DFT results

In$_{2}$AlGaMg$_{2}$O$_{8}$ (#6)
functional: PBE
mean distance from Ga to its 5 nearest neighbours: 1.966 Å
mean distance from Al to its 5 nearest neighbours: 1.893 Å

Cd$_{3}$InGaSnO$_{8}$ (#8)
functional: LDA
mean distance from Ga to its 5 nearest neighbours: 1.920 Å
mean distance from In to its 5 nearest neighbours: 2.098 Å